First-principles data

K₂Sn₂O₅ in C2/m, monoclinic was studied in HSE, where its lowest photon energy hν with α ≥ 10 μm⁻¹ equals 4.240 eV, its reflectance R at λ = 589 nm equals 7.759 %, its refractive index at 589 nm equals 1.772, its extinction coefficient at 589 nm equals 0.000, its refractive index at 193 nm equals 1.795 and its extinction coefficient at 193 nm equals 0.550.